Computed values

r²SCAN+D4 run on C5H10N2Te2 [C2/c], at 4 GPa (remark: doubtful: the cell isn't fully relaxed) finished: me* = 1.18 m_0
DFT-PBEsol run on In2Ge2O7 [Fd-3m], +2.4% uniaxial strain along [110] finished: calculated direct band gap = 1.329 eV; vs measured: unstrained In2Ge2O7 (C2/m): band gap = 4.43 eV
r²SCAN+D3(BJ) run on Sr₂MoCdO₆ [Fm3̄m, cubic] finished: me* = 2.11 m_0
DD-r²SCANH run on La2MoWN6 [R3] finished: onset energy of strong light absorption (abs. coeff. 10/μm) = 2.419 eV, optical reflectance for 589 nm light = 37.30 %, optical constant n at 589 nm = 4.137, extinction coefficient at 589 nm = 0.067, optical constant n at 193 nm = 2.042, extinction coefficient at 193 nm = 1.364
DFT-r2SCAN run on ordered Mg₀.₅Zn₀.₅LaIn [Immm, orthorhombic] finished: K0 = 48 GPa
PBEsol+U+SOC run on Cs₂UO₂Cl₄ [C2/m, monoclinic] finished: calculated VBM–CBM gap = 2.83 eV
DFT-r2SCAN run on H4FeO2Cl2 [C2/m], -1.5% uniaxial strain along [001] (remark: doubtful: the run may have ended in a false, metastable or unconverged electronic or spin state) finished: highest spin moment of any atom = 3.653 μB, strain energy per atom = 16.90 meV/atom, uniaxial stress σ (positive in tension) = 0.480 GPa
DFT-HSE06 run on MnAl₆Ge₂ [P6̄2m, hexagonal], keeping the MnAl₆Si₂ lattice finished: calculated VBM–CBM gap = 0.00 eV
optB88-vdW run on Mg4Hg2STe5 [P3m1] finished: near-Fermi-level density of states (DOS, window half-width ≈ 0.4 eV) = 0.365 states/eV per atom
DFT-r2SCAN run on CoGe₂ [C2/m, monoclinic] finished: shortest bond length from Co to its first coordination sphere = 2.363 angstrom, maximum first-shell bond length around cobalt = 2.600 angstrom
DFT-PBEsol run on NbSe [P6̄m2, hexagonal], keeping the NbS lattice finished: calculated VBM–CBM gap = 0.00 eV
DFT-r2SCAN run on TiIrNi2Ge2 [P4mm] finished: elastic stiffness coefficient c33 = 306.1 GPa, elastic stiffness coefficient c44 = 15.72 GPa, Poisson's ratio (Voigt–Reuss–Hill average) = 0.416, polycrystalline P-wave velocity = 4.830 km/s, aggregate shear-wave velocity VS = 1.827 km/s, θD^el = 259.1 K
MACE-MPA-0 (machine-learned potential) run on ZrNbInC [P3̄m1, trigonal] (remark: without LO-TO splitting) finished: maximum zone-center phonon frequency (no LO-TO splitting) = 508 cm^-1
DFT-r2SCAN run on LaRuC2 [Cmcm] finished: maximum first-shell bond length around ruthenium = 2.152 angstrom
DFT (LDA) run on InFeIr₂ [Fm3̄m, cubic] finished: total magnetic moment per atom = 1.06 μB/atom
PET-OMAD-S (machine-learned potential) run on Cs₆TeSO₈F₂ [F4̄3m, cubic], biaxially strained by +1.5% in the (111) plane finished: strain energy per atom = 0.985 meV/atom, average in-plane stress (tensile positive) = 0.475 GPa
optB88-vdW run on ZrAgGa [P6₃/mmc, hexagonal], keeping the ZrCuGa lattice finished: near-Fermi-level density of states (DOS, window half-width ≈ 0.2 eV) = 0.775 states/eV per atom
PET-MAD-S 1.6 (machine-learned potential) run on Ta₄Rh [I4/m, tetragonal], (001) plane strained biaxially by +3%, remaining dimensions unchanged finished: strain energy per atom = 36.01 meV/atom, average in-plane stress (tensile positive) = 10.71 GPa
DFT-PBEsol run on CuGa₃As₂Se₂ [P4̄m2, tetragonal] (remark: without LO-TO splitting) finished: maximum zone-center phonon frequency (no LO-TO splitting) = 270 cm^-1
AM05 run on Sr2MnReO6 [Fm-3m] (remark: doubtful) finished: calculated VBM–CBM gap = 0.00 eV
AM05 run on Pt2Ag3 [I4/mmm] finished: heat of formation = 0.04 eV per atom
HSE06+D3 run on C₂H₆Cl₅TaTe [Cmc2₁, orthorhombic], [010]–[001] shear strain: +3.6% finished: calculated VBM–CBM gap = 2.80 eV
DFT-PBEsol run on MgIrAgIn [P-43m] finished: volume = 16.8 Å^3/atom
DFT-HSE06 run on Nb₂Ni [Cmmm, orthorhombic], Cmmm ordering (remark: doubtful: it includes the strain energy of another functional's geometry) finished: ΔE vs. Fmmm order = 116.9 meV/atom